Calculated properties

We ran r²SCAN on Sr-Zr codoped zincblende AlN with 12.5% and 12.5% of the cations replaced, respectively (stress-free, one quasi-random Al36Sr6Zr6N48 cell) (remark: not checked against measurements) and found that its energy relative to the wurtzite phase is 76.2 meV per formula unit. When co-substituted layered hexagonal Al0.75Sc0.25N (no buckling allowed) with Hf at a cation fraction of 2.08% and C at an anion fraction of 2.08% (stress-free, one quasi-random Al35Sc12HfCN47 cell) is calculated with LDA (remark: not checked against measurements), the energy relative to the wurtzite phase is 59.9 meV per formula unit. We ran HSE06 on r²SCAN+rVV10 geometries on zinc blende AlN with Sr on 4.17% of the cation sites and Zr on 4.17% of the cation sites (stress-free, one quasi-random Al44Sr2Zr2N48 cell) (remark: not checked against measurements) and found that its energy relative to the wurtzite phase is 78.8 meV per formula unit. When zinc blende AlN with Sr on 12.5% of the cation sites and Si on 12.5% of the cation sites (stress-free, one quasi-random Al36Sr6Si6N48 cell) is calculated with r²SCAN+rVV10 (remark: not checked against measurements), the energy relative to the wurtzite phase is 29.7 meV per formula unit. When sphalerite-type BeO with Zn occupying 33.3% of the cation sublattice (stress-free, one quasi-random Be32Zn16O48 cell) is calculated with r²SCAN+rVV10 (remark: not checked against measurements), the energy relative to the wurtzite phase is -0.5 meV per formula unit. We ran HSE06 on r²SCAN+rVV10 geometries on rock salt GaN with Zn on 25% of the cation sites and Sn on 25% of the cation sites (stress-free, one quasi-random Ga24Zn12Sn12N48 cell) (remark: the same calculation in r2SCAN+rVV10 missed its lab check) and found that its energy relative to the wurtzite phase is 650.6 meV per formula unit. We ran LDA on Be-Sn codoped zincblende AlN with 12.5% and 12.5% of the cations replaced, respectively (stress-free, one quasi-random Al36Be6Sn6N48 cell) (remark: not checked against measurements) and found that its energy relative to the wurtzite phase is 2.6 meV per formula unit. We ran PBEsol on Be-Hf co-doped h-BN-like GaN (8.33% Be, 8.33% Hf of cation sites), constrained to be planar (stress-free, one quasi-random Ga40Be4Hf4N48 cell) (remark: not checked against measurements) and found that its energy relative to the wurtzite phase is 347.3 meV per formula unit.